First-principles data

kesterite-type Cu₂ZnGeTe₄ was studied in r2SCAN, where its doping-optimized p-type power factor along the most favorable axis at 600 K for a 10 fs scattering time equals 12.9 μW/(cm K²), its conductivity effective mass at an electron concentration of 10²⁰ cm⁻³ and 600 K equals 0.36 m_0, its hole conductivity effective mass m*c (p = 10²⁰ cm⁻³, T = 600 K) equals 0.49 m_0, its two-signed thermopower at 600 K equals 0 μV/K and its n-type Fermi surface complexity factor Nv*K* at 10²⁰ cm⁻³ and 600 K equals 1.6.